Calculated properties

Gd2MoO6 (C2/c) was studied in r²SCAN, where its specific heat (300 K) equals 0.349 J/g·K. Within r²SCAN, epsilon-Al8Fe5 is found to have a square root of the per-axis mean-square displacement (MSD) of Fe at 0 K of 0.042 angstrom and a square root of the per-axis mean-square displacement (MSD) of Al at 0 K of 0.054 angstrom. Within r2SCAN+U and PBEsol+U, tetragonal In2FeO4 (No. 141) is found to have an ε(0) of 14.9. kyanite-type Al2GeO5 (T = 300 K) was studied in r²SCAN, where its cubic force at classical thermal amplitudes (% of harmonic) equals 12, its Γ_4ph as a percentage of Γ_total for heat-carrying phonons equals 2 and its coherence contribution to lattice thermal conductivity in percent equals 3. La2S3 (Pnma) was studied in r2SCAN + SOC (remark: The undoped crystal's own electrons and holes change the coefficient by 10 μV/K or more up to 10¹⁸ per cm³ at 900 K, and the second set's often at heavier doping and lower temperature too. Those values hang on the gap, and on giving electrons and holes the same relaxation time. r2SCAN usually makes a gap too narrow. HSE06 gives these bands a gap of 1.68 eV), where its intrinsic electrical conductivity divided by the relaxation time at 900 K equals 0.0027 ×10¹⁸ per Ω m s. Within r²SCAN, monoclinic UCu2Ba2S5 (No. 12) (T = 300 K) is found to have a heat-carrier mean free path (median) of 29 nm, a median vg of heat-carrying phonons of 2.0 km/s and a median relaxation time τ of the heat carriers of 13 ps. Electrons in monoclinic HfAg2Ba2Se5 (No. 12) was studied in HSE06 + SOC, where its Seebeck coefficient at 600 K and a carrier concentration of 1e+18 cm⁻³ equals -538 μV/K, its Seebeck coefficient at 600 K and a carrier concentration of 1e+19 cm⁻³ equals -341 μV/K, its Seebeck coefficient at 600 K and a carrier concentration of 1e+20 cm⁻³ equals -159 μV/K and its Seebeck coefficient at 600 K and a carrier concentration of 1e+21 cm⁻³ equals -31 μV/K. tetragonal ScSr2O3Cl (No. 129) was studied in r²SCAN, where its max. polar LO freq. equals 716 cm⁻¹. Within r²SCAN, monoclinic Bi6ZrO16P2 (No. 5) is found to have an ε(0) of 37.3. monoclinic YSbF8 (No. 11) was studied in r²SCAN, where its calculated band gap equals 4.77 eV. orthorhombic Pt3ZnO6 (No. 65) (T = 300 K) was studied in r²SCAN, where its ω at 50% κph accumulation equals 62 cm⁻¹ and its ω at 90% κph accumulation equals 200 cm⁻¹. rhombohedral TaLi7O6 (No. 146) was studied in r²SCAN, where its no equals 1.786 and its refractive index for light polarized along the c axis equals 1.824.